Formula  System  Method  Remark  Si-Cl bond length (min) [Å]  d_max(Si–Cl) [Å]  Length of the shortest bond from silicon to surface oxygen [Å]  d_max(Si–O) to the surface [Å]  z coordinate relative to the highest non-hydrogen atom of the slab without adsorbate [Å]
HfO2(-111) (monoclinic, hydroxylated, 2.3 terminal OH nm⁻² + 2.3 bridging OH nm⁻²)  Si atom (in Cl3Si; bonded to 3 Cl, and to 2 O of the surface) of the adsorbed product of the step O-H* + SiCl4 → O-SiCl3* + HCl, coverage 0.76 × 10¹⁴ cm⁻²  r2SCAN+rVV10  the product may have lower forms  2.12  2.19  1.63  1.80  0.6